Calculated properties

Task: estimate the r2SCAN-L result for intermetallic Y$_{2}$Ru$_{3}$Cu (No. 166).
Answer: near-Fermi-level density of states (DOS, window half-width ≈ 0.4 eV) 0.980 states/eV per atom

Q: What does r2SCAN+SOC give for N on the S site (site 2 of 3) in Ge1 S5 Sc5 (No. 12) (1 in every 20 substituted) (remark: doubtful: it includes the strain energy of another functional's geometry)?
A: The ΔE$_{sub}$ is 1.54 eV.

Q: What does DFT-r2SCAN give for Te on the Ti site in calcium titanium oxide CaTi$_{2}$O$_{4}$ (No. 63) (1 in every 12 substituted)?
A: The ΔE$_{sub}$ is 6.72 eV.

Task: estimate the HISS result for a (100)-oriented surface of palladium selenide Pd$_{3}$Se$_{2}$ (No. 63) (7.1 Å thick layer).
Answer: vacuum work function 5.24 eV

Task: estimate the HSE12s result for a (001)-oriented surface of zirconium titanium nitride ZrTiN (No. 12) (19.7 Å thick layer) (remark: doubtful: it includes the strain energy of another functional's geometry).
Answer: surface energy σ 1.90 J m⁻²

Task: estimate the MACE-MPA-0 (machine-learned potential) result for the neutral Ta vacancy in intermetallic TaRhCuGa (No. 216) (32-site supercell, all Δμ = 0 relative to the elemental phases).
Answer: E$_{form}$ -0.60 eV

Task: estimate the DFT-PBEsol result for a slab cut parallel to the (10$\bar{1}$0) plane of intermetallic Y$_{3}$NiIn$_{5}$ (ca. 13 Å thick, in the ordered crystal's own setting).
Answer: a 4.352 Å, unit cell dimension b 7.367 Å, average nearest-neighbor distance 2.826 Å and separation of the outermost nuclei along the surface normal 11.20 Å

Q: What does DFT-PBEsol give for the (11-20) surface of YVN2 (P63/mmc) (6.1 Å film)?
A: The surface energy σ is 2.16 J m⁻².

Q: What does PBEsol+D3(BJ) give for the sodium calcium bismuth oxide Na$_{3}$Ca$_{2}$BiO$_{6}$ (No. 70)?
A: The theoretical width of the largest electronic gap close to E$_{F}$ is 3.119 eV and the theoretical highest occupied to lowest unoccupied eigenvalue gap is 1.732 eV.

Q: What does DFT-r2SCAN give for ZrCuAgSi2 (F222)?
A: The ρ$_{calc}$ is 6.775 g/cm^3, the average nearest-neighbor distance is 2.471 Å, the mean Cu–neighbor distance (8 nearest neighbors) is 2.580 Å and the mean Ag–neighbor distance (8 nearest neighbors) is 2.580 Å.

Task: estimate the DFT-HSE06 result for Ba3ZrFe2O9 (P-3m1).
Answer: theoretical highest occupied to lowest unoccupied eigenvalue gap 0.000 eV and largest local spin magnetic moment μ$_{spin}$ 3.711 μB

Q: What does DFT-HSE06 give for an ultrathin sheet of copper molybdenum selenide Cu$_{2}$MoSe$_{4}$ (No. 111) (thickness of 2 layers)?
A: The E$_{vac}$ − E$_{VBM}$ is 5.85 eV.

Experimentally, MoTe2 (P63/mmc) has an ionisation energy of 4.9 eV ((0001) face, photoemission).
Q: What does TASK give for a sheet of MoTe2 (P-6m2) (3 layers)?
A: The E$_{vac}$ − E$_{VBM}$ is 4.80 eV.

Task: estimate the DFT-r2SCAN result for the (110) surface of Ti4Ru5Si (P4/mmm) (8.6 Å film) (remark: doubtful).
Answer: near-Fermi-level density of states (DOS, window half-width ≈ 0.2 eV) 0.546 states/eV per atom

Experiment gives undoped Ga0.25Al0.75As (alloy, F-43m) a band gap of 2.0 eV (300 K, indirect, Schottky barrier photoresponse).
Task: estimate the DFT-r2SCAN result for Pb on the Al site (site 4 of 6) in ordered Ga$_{0.25}$Al$_{0.75}$As (No. 160) (1 in every 18 substituted) (remark: doubtful).
Answer: theoretical width of the largest electronic gap close to E$_{F}$ 0.754 eV

Q: What does vdW-DF give for In1 O7 Sc1 Si2 (No. 74)?
A: The theoretical band gap is 2.87 eV.